Computed values

Calculations on Ti4C3 (Cmmm) with r²SCAN yield a volume of 11.6 Å³/atom.

Calculations on NaLi₂Ba₄AgB₄S₁₂ (Pc, #7) with HSE yield a volume of 24.1 Å³/atom.

With r²SCAN, we obtain for AgBeAlO₃ (P3m1, #156) (temperature: 300, grain: 20) a lattice thermal conductivity in its best direction at 300 K by the Boltzmann equation in r2SCAN of 60.78 W/(m K), a mean lattice thermal conductivity with one isotope of each element at 300 K by the Boltzmann equation in r2SCAN of 49.31 W/(m K), a share of the heat-carrying phonons' scattering that is by four-phonon collisions at 300 K by the Boltzmann equation in r2SCAN of 8.6 %, a free path beyond which half of the heat is carried at 300 K by the Boltzmann equation in r2SCAN of 37.0 nm, a lattice thermal conductivity along a at 300 K by the Boltzmann equation in r2SCAN of 60.78 W/(m K) and a lattice thermal conductivity along b at 300 K by the Boltzmann equation in r2SCAN of 60.78 W/(m K).

Calculations on ScIr₃Si₇ (R3̄c, #167) with r²SCAN yield a magnetic moment of 0.00 μB/atom.

Calculations on Sr6Mg23Cd (Fm-3m) with r²SCAN yield a magnetic moment of 0.00 μB/atom.

As measured, CsH (Fm-3m) has a band gap of 4.4 eV (at zero pressure). Calculations on rock-salt CsH (Fm3̄m, #225) with QSGW with the vertex yield a band gap by QSGW with the vertex of 4.59 eV and a least direct gap by QSGW with the vertex of 4.59 eV.

With r²SCAN, we obtain for the (0001) Al₆WO₁₂ surface (R3̄, #148) an ionization potential of 9.39 eV.

Calculations on Ba3Ag4Ga4 (Immm) with r²SCAN yield a density of 6.33 g/cm³, an energy above competing phases of 89 meV/atom, a cohesive energy of 2.94 eV/atom and a states at Fermi level of 0.65 per eV per atom.